Computed values

unsupported 6-cation-layer HfO2 (110) slab cleaved from the tetragonal P42/nmc phase, (a, b, c) = (3.6, 3.6, 5.2) Å for indexing, 2:1 Cl-for-O exchange on both faces, 1 O replaced per face per 26 Å² cell by r²SCAN+rVV10 (remark: not checked against measurements; the film left that phase as it relaxed, and what it became depends on the search) => (d_1,2 − d_bulk)/d_bulk for cation planes numbered from the surface (mean over both sides of the slab) 5.7 %, (d_2,3 − d_bulk)/d_bulk for cation planes numbered from the surface (mean over both sides of the slab) 4.5 %, (d_3,4 − d_bulk)/d_bulk for cation planes numbered from the surface (mean over both sides of the slab) 4.4 %
a free-standing (001) film of 6 cation layers cut from tetragonal (P42/nmc) ZrO2, indexed on a 3.6 × 3.6 × 5.2 Å cell, with 1 × (O replaced by NH) on each face per 26 Å² cell by r²SCAN+rVV10 (remark: not checked against measurements) => (d_1,2 − d_bulk)/d_bulk for cation planes numbered from the surface (mean over both sides of the slab) 0.5 %, (d_2,3 − d_bulk)/d_bulk for cation planes numbered from the surface (mean over both sides of the slab) 0.7 %, (d_3,4 − d_bulk)/d_bulk for cation planes numbered from the surface (mean over both sides of the slab) 0.5 %